DFT results

* initially bare monoclinic WO3(001), after adsorbing 1.8 HBr per nm², removal of one surface atom as H2O(g), 1.08 nm² cell: r²SCAN+rVV10 (remark: not checked against measurements; an upper bound) removal energy (at the easiest site found, with any ligands taken from the surface) 1.42 eV